Ag2 Ca3 Zn1 [#123], Sc substituting for Ca (Sc_{Ca}) (next to 4 Ag and 4 Zn), 1 out of 12 by r2SCAN+D3(BJ)-ATM → substitution energy -0.13 eV
K2NiF4-type dicalcium silicate [#139] by AM05 → calculated widest gap near the Fermi level 4.325 eV, calculated gap between filled and empty levels 4.325 eV
As2 Au3 La1 [#2] by HSEsol → calculated band gap 0.00 eV
Ag6 Ca1 La2 [#191], neutral interstitial Ag (Ag_{i}), supercell size: 27 atoms, reference: pure elements by r2SCAN+SOC → formation energy 0.27 eV